TaNb5 (F-43m) by LDA (VWN) -> density of states within about 0.4 eV of the Fermi level 1.017 states/eV per atom
PdP$_{3}$ (palladium triphosphide) (#204), phosphorus-site selenium, 1 out of 24 by TM -> density of states within about 0.4 eV of the Fermi level 0.391 states/eV per atom
Cu$_{6}$GaZn (#187) by PBEsol -> density of states within about 0.4 eV of the Fermi level 0.296 states/eV per atom
LiNi$_{2}$Si (#225), silicon-site antimony, 1 out of 8 by r2SCAN -> density of states within about 0.4 eV of the Fermi level 0.539 states/eV per atom
hexagonal niobium diboride by optPBE-vdW -> density of states within about 0.4 eV of the Fermi level 0.349 states/eV per atom
Cu$_{2}$Yb (#194) by LDA -> density of states within about 0.4 eV of the Fermi level 0.482 states/eV per atom
ordered W$_{0.5}$Mo$_{1.5}$N (#115), neutral tungsten vacancy, supercell of 24 atoms by HSE06 -> density of states within about 0.4 eV of the Fermi level 0.429 states/eV per atom
CaPd$_{2}$Sn (#33) by BEEF-vdW -> density of states within about 0.4 eV of the Fermi level 0.462 states/eV per atom
Pt$_{7}$Ru$_{5}$ (#8) by r²SCAN+SOC -> density of states within about 0.4 eV of the Fermi level 0.992 states/eV per atom
Al$_{2}$IrRu$_{3}$Ti$_{2}$ (#123), neutral titanium vacancy, supercell of 32 atoms by MS1 -> density of states within about 0.4 eV of the Fermi level 0.506 states/eV per atom
KLaO$_{6}$Ta$_{2}$ (#225) by LAK -> density of states within about 0.4 eV of the Fermi level 0.268 states/eV per atom
MoNi$_{6}$Sc (#25), molybdenum-site manganese, 1 out of 4 by r²SCAN+rVV10 -> density of states within about 0.4 eV of the Fermi level 0.830 states/eV per atom, spin polarisation near the Fermi level -6.47 %, net spin moment of the cell 5.533 μB, largest spin moment on one atom 3.699 μB
AgGa$_{2}$Sc$_{4}$Zn (#166), neutral scandium-on-gallium antisite defect, supercell of 32 atoms by LDA -> density of states within about 0.4 eV of the Fermi level 1.001 states/eV per atom
In$_{3}$Te$_{4}$ (#215) by HSE06 -> density of states within about 0.4 eV of the Fermi level 0.468 states/eV per atom
trigonal barium disilicide, barium-site tungsten, 1 out of 9 by vdW-DF2 -> density of states within about 0.4 eV of the Fermi level 0.435 states/eV per atom
Ta$_{5}$Si$_{3}$ (pentatantalum trisilicide) (#69), silicon-site copper (10-fold site), 1 out of 12 by HSE06 -> density of states within about 0.4 eV of the Fermi level 0.228 states/eV per atom
CoSiV (#186) by r2SCAN -> density of states within about 0.4 eV of the Fermi level 0.473 states/eV per atom
Pd$_{2}$Si$_{2}$Yb (#139), neutral ytterbium vacancy, supercell of 25 atoms by r2SCAN -> density of states within about 0.4 eV of the Fermi level 0.495 states/eV per atom
CuGa$_{2}$Pd$_{3}$ (#15), copper-site silver, 1 out of 4 by PBEsol -> density of states within about 0.4 eV of the Fermi level 0.265 states/eV per atom
Be$_{17}$Zr$_{2}$ (#166), zirconium-site titanium, 1 out of 4 by r2SCAN -> density of states within about 0.4 eV of the Fermi level 0.162 states/eV per atom
NbPtSi (#62) by r2SCAN -> density of states within about 0.4 eV of the Fermi level 0.527 states/eV per atom
HfK$_{2}$O$_{6}$Ta (#225), neutral interstitial nitrogen atom, supercell of 40 atoms by r²SCAN+D3(BJ)-ATM -> density of states within about 0.4 eV of the Fermi level 0.231 states/eV per atom
Ga$_{2}$RuV$_{5}$ (#115), neutral gallium-on-vanadium antisite defect (site 1 of 2), supercell of 32 atoms by HSE06 -> density of states within about 0.4 eV of the Fermi level 0.513 states/eV per atom
Zr2Nb2C3 (R3m), neutral Nb vacancy (3-fold site), 28-atom cell by r2SCAN -> density of states within about 0.4 eV of the Fermi level 0.405 states/eV per atom
Nb$_{2}$TaW$_{8}$ (#12) by r2SCAN -> density of states within about 0.4 eV of the Fermi level 0.404 states/eV per atom
Pd5BiSe (P4/mmm), neutral Pd-on-Bi antisite, 28-atom cell by PBEsol (remark: doubtful: the average over energy may be far from the value at the Fermi level itself, and can even change the other way) -> density of states within about 0.4 eV of the Fermi level 0.663 states/eV per atom
FeGa$_{2}$Ir$_{4}$Zn (#123), neutral interstitial nitrogen atom, supercell of 32 atoms by PBEsol -> density of states within about 0.4 eV of the Fermi level 0.468 states/eV per atom, spin polarisation near the Fermi level -22.00 %, net spin moment of the cell 15.55 μB, largest spin moment on one atom 3.139 μB
BaP$_{2}$RhRu (#119) by HSEsol -> density of states within about 0.4 eV of the Fermi level 0.288 states/eV per atom
Fe$_{4}$Ni$_{5}$Pt$_{3}$ (#6), neutral nickel vacancy (site 3 of 3), supercell of 24 atoms by PBEsol -> density of states within about 0.4 eV of the Fermi level 1.028 states/eV per atom, spin polarisation near the Fermi level -43.45 %, net spin moment of the cell 30.68 μB, largest spin moment on one atom 2.909 μB
NbSeSn$_{2}$Te$_{7}$Zr (#6) by BEEF-vdW -> density of states within about 0.4 eV of the Fermi level 0.444 states/eV per atom
NiRu$_{2}$Ti (#123) by optB86b-vdW -> density of states within about 0.4 eV of the Fermi level 0.978 states/eV per atom
Ca$_{3}$LaZn$_{8}$ (#143) by vdW-DF2 -> density of states within about 0.4 eV of the Fermi level 0.543 states/eV per atom